Computed values

Q: What does r2SCAN meta-GGA give for O dopant on the As sublattice at the Ga-core Lomer dislocation (pure edge) in GaAs (gallium arsenide) (space group F-43m, cubic) (Burgers vector 1/2⟨110⟩, line along ⟨110⟩, glide plane (001), core structure: 5/7 ring, one defect per 16.0 Å of line) (remark: the crystal between the cell's cores is strongly sheared)?
A: The distance between oxygen and its closest atom in the bulk, charge +1 is 2.01 angstrom and the Löwdin atomic charge on O in the bulk (q = +1) is -0.67 e.

Task: estimate the r2SCAN meta-GGA result for O_i at the core of the undissociated screw dislocation in Ge (space group Fd-3m, cubic) (Burgers vector 1/2⟨110⟩, line along ⟨110⟩, core structure: glide set, reconstructed with a double period, one defect per 16.1 Å of line).
Answer: distance between oxygen and its closest atom in the bulk, charge 0 1.77 angstrom, Löwdin atomic charge on O in the bulk (q = 0) -0.75 e and bulk defect relaxation volume (q = 0) 13.6 Å³

Task: estimate the r2SCAN meta-GGA result for O_Si at the 60° perfect dislocation in Si (space group Fd-3m, cubic) (Burgers vector 1/2⟨110⟩, line along ⟨110⟩, glide plane (111), core structure: glide set, with a 5/7 ring and its core atoms paired along the line, one defect per 15.4 Å of line).
Answer: O nearest-neighbour distance at the dislocation core (q = 0) 1.67 angstrom, Löwdin Q(O), core site, charge state 0 -0.78 e, distance of the lowest-energy site from the dislocation core centre, charge state 0 3.1 angstrom and excess Voronoi volume, in the undecorated dislocation core, of the lowest-energy site for defect charge 0 -0.3 %